DFT results

At the HISS level, interstitial N in monoclinic HfO2 (P21/c) (net spin 1 μB at charge +2 and 0 μB at charge +1) (remark: such values missed their lab check) shows a photoluminescence linewidth at 0 K for recombination of a conduction-band electron with the defect in charge state +2 of 0.46 eV.

At the HISS level, a defect pair of a substitutional antimony dopant and an interstitial nitrogen atom (Sb_Si–N_i) in c-Si (spin-polarized, total moment 0 μB at charge state +2 and 1 μB at charge state +1) (remark: such values missed their lab check) shows a photoluminescence linewidth at 0 K for recombination of a conduction-band electron with the defect in charge state +2 of 0.06 eV.